Simulation summary

DFT (PBEsol) gives HgMo3 [Pm-3n] a cell volume per atom of 16.1 Å^3/atom.
DFT (LDA) gives TaCs2Cl4I2 [I4/mmm] a D(E) averaged from about 0.2 eV below to about 0.2 eV above EF of 0.917 states/eV per atom.
DFT (r2SCAN) predicts that an atomically thin sheet of BiOBr has a valence band maximum below the vacuum level of 7.60 eV.
DFT (r2SCAN) predicts that ordered CdS0.5Se0.5 [P3m1] (+1.12% shear strain between [11-20] and [1-100]) has a mean distance to the closest neighbouring atom of 2.585 Å, a shortest S–X distance (X in the first shell) of 2.550 Å and a maximum first-shell bond length around sulfur of 2.576 Å.
r²SCAN+D3(BJ) gives C6H2F4 [P21/c] (at 8 GPa) a calculated smallest direct gap of 4.267 eV.
MACE-MPA-0 (machine-learned potential) gives La2CoC2 [I4/mmm] a cell volume per atom of 18.6 Å^3/atom.
r²SCAN+D3(BJ) gives TiReSe2Te2 [C2/m] a mean bond length between the Re site and its 6 nearest neighbours of 2.605 Å.
MACE-MPA-0 (machine-learned potential) predicts that Sn6Se5S [P-62m] has a frequency of the lowest Γ-point optical mode (negative values denote imaginary frequencies) of -69.92 1/cm.
hybrid DFT (HSE06) gives CuAgB2Se4 [I-4] (+1.5% biaxial strain in the (001) plane) a calculated energy band gap of 2.61 eV.
DFT (PBEsol) gives MnAu4Se4 [I-42m] an isotropic aggregate VS of 1.146 km s⁻¹ and a ΘD (elastic) of 136.2 K.
DFT (PBEsol) predicts that Cr3MoNbC2 [Cm] (-2% uniaxial strain along [001]) has a cell volume per atom of 10.5 Å^3/atom.
hybrid DFT (HSE06) gives Sn2Te3 [R-3m] a D(E) averaged from about 0.2 eV below to about 0.2 eV above EF of 0.393 states/eV per atom.